Q: What does r²SCAN+rVV10 give for a surface Co atom (bonded to 7 Si, and to In of the adsorbate; 0.6 Å below the adsorbate-free surface's top heavy atom; one of 3 alike) beside reacted InMe3 (split into CH3In (on Co and Si), CH3 (on Co and Si) and CH3 (on Si)) on bare CoSi2(111), ending in a Si-Co-Si trilayer (coverage 0.91 per nm²) (remark: other products may be lower)?
A: The smallest bond length d(Co–Si) is 2.21 angstrom, the largest bonded Co–Si distance is 2.35 angstrom and the interatomic distance of the Co-In bond (substrate to adsorbate) is 3.04 angstrom.